First-principles data

ωB97X-D3(BJ) run on the gas-phase ligand exchange AlF3 + SnCl4 → AlClF2 + SnCl3F finished: change in entropy from reactants to products at 298 K and 1 bar = 23.4 J/(mol K), zero-point vibrational energy contribution to the heat of reaction = -0.4 kJ mol⁻¹
ωB97X-D3(BJ) run on gas-phase protolytic ligand exchange between SnCl4 and CH3CH(CH3)OH forming Sn(CH3CH(CH3)O)Cl3 and HCl finished: change in entropy from reactants to products at 298 K and 1 bar = -15.3 J/(mol K), zero-point vibrational energy contribution to the heat of reaction = -10.9 kJ mol⁻¹
ωB97X-D3(BJ) run on gas-phase addition Mo((CH3)3CN)2Cl2 + CH3OH → Mo((CH3)3CNH)((CH3)3CN)(CH3O)Cl2 finished: change in entropy from reactants to products at 298 K and 1 bar = -171.3 J/(mol K), zero-point vibrational energy contribution to the heat of reaction = 7.2 kJ mol⁻¹
ωB97X-D3(BJ) run on gas-phase reaction Ta(CH3)Cl2I2 + HI → TaCl2I3 + CH4 finished: change in entropy from reactants to products at 298 K and 1 bar = -33.8 J/(mol K), zero-point vibrational energy contribution to the heat of reaction = 11.8 kJ mol⁻¹
ωB97X-D3(BJ) run on gas-phase abstraction by H from Cu(N,N'-dimethylacetamidinate), giving Cu(CH3NC(CH2)NCH3) + H2, Me-amd: N,N'-dimethylacetamidinate finished: change in entropy from reactants to products at 298 K and 1 bar = 10.7 J/(mol K), zero-point vibrational energy contribution to the heat of reaction = -9.8 kJ mol⁻¹
ωB97X-D3(BJ) run on vapor-phase ligand metathesis of SnH2Cl2 with SiH4 giving SnH3Cl and SiH3Cl finished: change in entropy from reactants to products at 298 K and 1 bar = 8.5 J/(mol K), zero-point vibrational energy contribution to the heat of reaction = 0.8 kJ mol⁻¹
ωB97X-D3(BJ) run on oxidative addition Pt(PF3)3(g) + HI(g) → PtHI(PF3)3(g) (remark: the path may end in a higher isomer of the product) finished: change in entropy from reactants to products at 298 K and 1 bar = -164.4 J/(mol K), zero-point vibrational energy contribution to the heat of reaction = 11.5 kJ mol⁻¹
ωB97X-D3(BJ) run on the gas-phase ligand exchange Hf(CH3)3F + Al(CH3)3 → Hf(CH3)4 + Al(CH3)2F finished: change in entropy from reactants to products at 298 K and 1 bar = -4.4 J/(mol K), zero-point vibrational energy contribution to the heat of reaction = -2.5 kJ mol⁻¹
ωB97X-D3(BJ) run on gas-phase abstraction Ru(C2H5)Cp(CO)2 + Br → Ru(CH3CH)Cp(CO)2 + HBr finished: change in entropy from reactants to products at 298 K and 1 bar = 37.5 J/(mol K), zero-point vibrational energy contribution to the heat of reaction = -21.7 kJ mol⁻¹
ωB97X-D3(BJ) run on the gas-phase abstraction Ni(EtCp)2 + F → Ni(cyclo[C(CHCH3)CHCHCHCH])(EtCp) + HF finished: change in entropy from reactants to products at 298 K and 1 bar = 7.2 J/(mol K), zero-point vibrational energy contribution to the heat of reaction = -6.6 kJ mol⁻¹
ωB97X-D3(BJ) run on the gas-phase ligand exchange ReF6 + AlI3 → ReF5I + AlFI2 finished: change in entropy from reactants to products at 298 K and 1 bar = 17.1 J/(mol K), zero-point vibrational energy contribution to the heat of reaction = 2.0 kJ mol⁻¹
ωB97X-D3(BJ) run on addition reaction Ta((CH3)3CN)(N(CH3)2)3(g) + Si2H6(g) → Ta(SiH3NC(CH3)3)(N(CH3)2)3(SiH3)(g) finished: change in entropy from reactants to products at 298 K and 1 bar = -198.5 J/(mol K), zero-point vibrational energy contribution to the heat of reaction = 14.7 kJ mol⁻¹
PBE0-D3(BJ) run on gas-phase reaction [Mg(Me-amd)2]2 → 2 Mg(Me-amd)2, Me-amd: N,N'-dimethylacetamidinato (remark: not checked against measurements) finished: ΔS(298 K, 1 bar) for the reaction = 189 J/(mol K)
ωB97X-D3(BJ) run on gas-phase abstraction Rh(EtCp)(CO)2 + H → Rh(cyclo[C(CHCH3)CHCHCHCH])(CO)2 + H2 finished: change in entropy from reactants to products at 298 K and 1 bar = 26.1 J/(mol K), zero-point vibrational energy contribution to the heat of reaction = -11.5 kJ mol⁻¹
ωB97X-D3(BJ) run on gas-phase ligand exchange Sb(N(CH3)2)3 + AlCl3 → Sb(N(CH3)2)2Cl + Al(N(CH3)2)Cl2 finished: change in entropy from reactants to products at 298 K and 1 bar = 18.3 J/(mol K), zero-point vibrational energy contribution to the heat of reaction = 2.1 kJ mol⁻¹
ωB97X-D3(BJ) run on gas-phase protolysis MnCp2 + CH3CH2OH → Mn(CH3CH2O)Cp + CpH (remark: a ground state's spin is unsure) finished: change in entropy from reactants to products at 298 K and 1 bar = 24.6 J/(mol K), zero-point vibrational energy contribution to the heat of reaction = -1.3 kJ mol⁻¹
ωB97X-D3(BJ) run on the gas-phase insertion InF3 + SiF2 → In(SiF3)F2 finished: change in entropy from reactants to products at 298 K and 1 bar = -158.1 J/(mol K), zero-point vibrational energy contribution to the heat of reaction = 9.4 kJ mol⁻¹
ωB97X-D3(BJ) run on vapor-phase ligand metathesis of SnHCl3 with SiH4 giving SnH2Cl2 and SiH3Cl finished: change in entropy from reactants to products at 298 K and 1 bar = 16.7 J/(mol K), zero-point vibrational energy contribution to the heat of reaction = 2.0 kJ mol⁻¹
ωB97X-D3(BJ) run on oxidative addition Ir(CH2CHCH2)(CO)3(g) + SiH4(g) → IrH(CH2CHCH2)(SiH3)(CO)3(g) finished: change in entropy from reactants to products at 298 K and 1 bar = -131.4 J/(mol K), zero-point vibrational energy contribution to the heat of reaction = 8.3 kJ mol⁻¹
ωB97X-D3(BJ) run on gas-phase abstraction SiH(N(CH3)2)3 + F → SiH(N(CH2)(CH3))(N(CH3)2)2 + HF finished: change in entropy from reactants to products at 298 K and 1 bar = 28.0 J/(mol K), zero-point vibrational energy contribution to the heat of reaction = -11.1 kJ mol⁻¹
ωB97X-D3(BJ) run on gas-phase abstraction Mo((CH3)3CN)2Cl2 + H → Mo((CH3)3CN)2Cl + HCl finished: change in entropy from reactants to products at 298 K and 1 bar = 55.5 J/(mol K), zero-point vibrational energy contribution to the heat of reaction = 12.3 kJ mol⁻¹
PBE0-D3(BJ) run on the gas-phase reaction SnCp2 + H2O → SnCp(OH) + CpH (remark: not checked against measurements) finished: ΔS(298 K, 1 bar) for the reaction = 16 J/(mol K)
ωB97X-D3(BJ) run on the gas-phase abstraction SiH(CH3)3 + CH3 → Si(CH3)3 + CH4 finished: change in entropy from reactants to products at 298 K and 1 bar = -3.3 J/(mol K), zero-point vibrational energy contribution to the heat of reaction = 15.5 kJ mol⁻¹
ωB97X-D3(BJ) run on gas-phase reaction MoCl5 + SiH3OH → Mo(OSiH3)Cl4 + HCl, second reactant: a molecular model of a lone silanol, in its smallest model; surface modeled: silica finished: change in entropy from reactants to products at 298 K and 1 bar = -19.9 J/(mol K), zero-point vibrational energy contribution to the heat of reaction = -7.8 kJ mol⁻¹
ωB97X-D3(BJ) run on gas-phase oxidative addition Rh(EtCp)(CO) + CH3OH → RhH(CH3O)(EtCp)(CO) finished: change in entropy from reactants to products at 298 K and 1 bar = -177.6 J/(mol K), zero-point vibrational energy contribution to the heat of reaction = 1.1 kJ mol⁻¹
ωB97X-D3(BJ) run on gas-phase addition Mo((CH3)3CN)2Cl2 + SiH2Cl2 → Mo(SiH2ClNC(CH3)3)((CH3)3CN)Cl3 finished: change in entropy from reactants to products at 298 K and 1 bar = -198.7 J/(mol K), zero-point vibrational energy contribution to the heat of reaction = 7.9 kJ mol⁻¹
PBE0-D3(BJ) run on gas-phase reaction Hf(OMe)4 → Hf(OMe)3 + OMe (remark: not checked against measurements) finished: ΔS(298 K, 1 bar) for the reaction = 186 J/(mol K)
ωB97X-D3(BJ) run on vapor-phase ligand metathesis of TaHCl4 with SiH4 giving TaH2Cl3 and SiH3Cl finished: change in entropy from reactants to products at 298 K and 1 bar = 17.0 J/(mol K), zero-point vibrational energy contribution to the heat of reaction = 2.8 kJ mol⁻¹
PBE0-D3(BJ) run on gas-phase reaction Ir(iPr-amd)(chd) + NH3 → Ir(NH2)(chd) + HiPr-amd, chd: 1,3-cyclohexadiene, iPr-amd: N,N'-diisopropylacetamidinato (remark: not checked against measurements) finished: ΔS(298 K, 1 bar) for the reaction = 54 J/(mol K)
ωB97X-D3(BJ) run on gas-phase reaction Nb(CH3)3Cl2 + HCOOH → Nb(HCOO)(CH3)2Cl2 + CH4 finished: change in entropy from reactants to products at 298 K and 1 bar = -41.3 J/(mol K), zero-point vibrational energy contribution to the heat of reaction = 4.1 kJ mol⁻¹
ωB97X-D3(BJ) run on vapor-phase ligand metathesis of TaHBr4 with SiH4 giving TaH2Br3 and SiH3Br finished: change in entropy from reactants to products at 298 K and 1 bar = 20.6 J/(mol K), zero-point vibrational energy contribution to the heat of reaction = 2.8 kJ mol⁻¹
ωB97X-D3(BJ) run on gas-phase ligand exchange Pt(acac)2 + SiH2I2 → Pt(acac)I + SiH2IOC(CH3)(CHC(CH3)(O)), acac: acetylacetonate finished: change in entropy from reactants to products at 298 K and 1 bar = 52.5 J/(mol K), zero-point vibrational energy contribution to the heat of reaction = -4.5 kJ mol⁻¹